Calculated properties

Task: estimate the r²SCAN result for LiFeI$_4$ (I$\bar{4}$, No. 82) (remark: not the ground state).
Answer: total magnetic moment per atom 0.83 Bohr magnetons per atom

Task: estimate the M06-2X result for Al$_6$As$_5$Sb (P3m1, No. 156) (lattice parameters set to Ga$_6$As$_5$Sb values).
Answer: calculated bandgap energy 3.37 eV

Q: What does evGW0@r2SCAN give for zircon-type HfSiO$_4$?
A: The calculated bandgap energy is 8.17 eV.
In the lab, HfSiO4 (amorphous) shows a band gap of 6.0 eV.

Task: estimate the r²SCAN result for AlB$_2$P$_2$As (Imm2, No. 44) (-0.5% (100) biaxial strain).
Answer: lowest optical-branch frequency at the BZ center (negative for an imaginary mode) 126.3 cm^-1, κ$_l$,avg (300 K) 81.91 W/(m K) and mean phonon thermal conductivity κ$_{ph}$ at 300 K, excluding phonon-isotope scattering 83.68 W/(m K)

Q: What does HSE give for hexagonal MoSi$_2$ (under +5.4% shear between [1$\bar{1}$00] and [0001])?
A: The calculated minimum direct band gap is 1.077 eV, the energy difference ΔE with respect to the unstrained lattice is 19.75 meV/atom and the shear stress is 8.887 GPa.

Task: estimate the vdW-DF3-opt2 result for Ca2AsPS6 (R3) (-0.5% biaxial strain in the (0001) plane).
Answer: V/N 23.8 Å^3/atom

Task: estimate the GGA-PBEsol result for CdSe (P4$_2$/mnm, No. 136) (under +3.6% shear between [110] and [001]).
Answer: lowest optical-branch frequency at the BZ center (negative for an imaginary mode) 12.72 cm^-1

Task: estimate the DFT-LDA result for Ta$_2$FeCoNi$_4$ (Cmmm, No. 65).
Answer: total magnetic moment per atom 0.25 Bohr magnetons per atom

Task: estimate the HSE result for TaNbC (Cm, No. 8).
Answer: longitudinal sound velocity v$_l$ (polycrystalline) 6.394 km/s, polycrystalline transverse sound velocity 3.539 km/s and Debye temperature (elastic) 489.9 K

Task: estimate the GGA-PBEsol result for TiRu$_2$Ge (P4/mmm, No. 123).
Answer: V/N 13.6 Å^3/atom

Q: What does GGA-PBEsol give for Mo5W (C2/m) (on the lattice of Mn5W) (remark: without LO-TO splitting)?
A: The highest Γ-point phonon frequency is 459 cm^-1.

Q: What does AM05 give for Zn$_2$Hg$_4$STe$_5$ (P3m1, No. 156) (remark: doubtful: it includes the strain energy of another functional's geometry)?
A: The E$_{form}$ is -0.22 eV atom⁻¹.